Simulation summary

MgRu2O8 (space group P1) by r2SCAN+rVV10 => average on-site harmonic force constant for magnesium 152 N/m, average on-site harmonic force constant for ruthenium 940 N/m, average on-site harmonic force constant for oxygen 254 N/m
B19 MoRh (space group Pmma) by DFT (r2SCAN) => average on-site harmonic force constant for molybdenum 173 N/m, average on-site harmonic force constant for rhodium 209 N/m
La6MoO12 (space group R-3) by DFT (r2SCAN) => average on-site harmonic force constant for lanthanum 199 N/m, average on-site harmonic force constant for molybdenum 427 N/m, average on-site harmonic force constant for oxygen 142 N/m
MgCoGe (space group P4/nmm) by DFT (r2SCAN) => average on-site harmonic force constant for magnesium 77 N/m, average on-site harmonic force constant for cobalt 170 N/m, average on-site harmonic force constant for germanium 162 N/m
AgGaCr4S8 (space group F-43m) by DFT (r2SCAN) => average on-site harmonic force constant for silver 84 N/m, average on-site harmonic force constant for gallium 147 N/m, average on-site harmonic force constant for chromium 191 N/m, average on-site harmonic force constant for sulfur 157 N/m
Sr3Fe2(SeO3)6 (space group R-3c) by r2SCAN+U => average on-site harmonic force constant for strontium 101 N/m, average on-site harmonic force constant for iron 235 N/m, average on-site harmonic force constant for selenium 550 N/m, average on-site harmonic force constant for oxygen 224 N/m
AlSiSe (space group R-3m) by r2SCAN+rVV10 => average on-site harmonic force constant for aluminum 158 N/m, average on-site harmonic force constant for silicon 220 N/m, average on-site harmonic force constant for selenium 129 N/m
MnNbVO6 (space group Cm) by r2SCAN+U => average on-site harmonic force constant for manganese 109 N/m, average on-site harmonic force constant for niobium 609 N/m, average on-site harmonic force constant for vanadium 551 N/m, average on-site harmonic force constant for oxygen 232 N/m